{"formula": "WMo2Ge4Si2(010) surface", "sg": "Fmm2", "case": "12.1 Å thick film", "xc": "PBEsol", "γ_surf [J/m2]": 1.94}
{"formula": "Sc5Cu2", "sg": "C2/c", "case": "neutral He interstitial (He(i)), supercell size: 28 atoms", "xc": "HSE06", "density of states N(E) averaged over approximately E_F ± 0.4 eV [states/eV per atom]": 0.589}
{"formula": "ordered PdIn0.75Al0.25", "sg": "R3", "case": "neutral N interstitial (N(i)), 32-atom supercell, elemental reference states", "xc": "PET-MAD-S 1.6 (machine-learned potential)", "E_f [eV]": 2.00}
{"formula": "RuPt(110) surface", "sg": "P4/mmm", "case": "7.6 Å thick film", "xc": "vdW-DF-cx", "calculated band gap [eV]": 0.00}
{"formula": "Fe4Co3", "sg": "R-3m", "xc": "PBEsol+DMFT", "largest local d moment surviving at long times in the paramagnet [Bohr magnetons]": 2.322, "maximum instantaneous local moment of a d shell [Bohr magnetons]": 2.626}
{"formula": "Ca2Mn3ReO16", "sg": "Cm", "xc": "GAM", "remark": "doubtful", "hole conductivity effective mass (directional harmonic mean) [m_0]": 4.510}
{"formula": "TiSnSe2Te2", "sg": "P2/m", "case": "neutral Sn interstitial (Sn(i)), 24-atom supercell, elemental reference states", "xc": "LDA", "remark": "doubtful: it includes the strain energy of another functional's geometry", "E_f [eV]": -0.17}
{"formula": "PtGe2", "sg": "Fm-3m", "case": "(111) surface, 10.4 Å film", "xc": "HSE06", "density of states N(E) averaged over approximately E_F ± 0.2 eV [states/eV per atom]": 0.329}
{"formula": "TiMo2Ge6", "sg": "C222", "case": "As substituting for Ge (next to 5 Ge, 2 Mo and 3 Ti), 1 in 24", "xc": "optB86b-vdW", "density of states N(E) averaged over approximately E_F ± 0.4 eV [states/eV per atom]": 0.420}
{"formula": "CaRuO3", "case": "(001) film, about 8 Å thick, with Se for the outermost O", "xc": "HSE03", "calculated band gap [eV]": 0.00}
{"formula": "HfAuIn(11-20) surface", "sg": "P-6m2", "case": "11.7 Å thick film", "xc": "BEEF-vdW", "density of states N(E) averaged over approximately E_F ± 0.2 eV [states/eV per atom]": 0.765}
{"formula": "AuCl (aurous chloride)", "sg": "I4_1/amd", "case": "I-for-Cl substitution (ICl), 25% I-doped", "xc": "DSH", "calculated largest eigenvalue gap in the neighborhood of the Fermi level [eV]": 4.214, "calculated gap between the highest occupied and lowest unoccupied levels [eV]": 4.214}